{"compound": "K2PtAs2", "space_group": "C2/c", "method": "r²SCAN", "lattice parameter a [Å]": 6.437, "unit-cell parameter b [Å]": 14.29, "cell parameter along the c axis [Å]": 6.126}
{"compound": "tetragonal GaZn4Au", "space_group": "P4/mmm, No. 123", "method": "mTASK", "average DOS within approximately ±0.2 eV of the Fermi level [states/eV per atom]": 0.202}
{"compound": "tetragonal ordered HgS0.5Se0.5(110) surface", "space_group": "I-42d, No. 122", "system": "6.4-Å-thick slab", "method": "TASK", "conduction band minimum below the vacuum level [eV]": 4.13}
{"compound": "monoclinic Sn5CdO6", "space_group": "Pm, No. 6", "system": "two-dimensional (2D) nanosheet, 2-layer", "method": "r²SCAN+D3(BJ)", "remark": "doubtful", "conduction band minimum below the vacuum level [eV]": 3.36}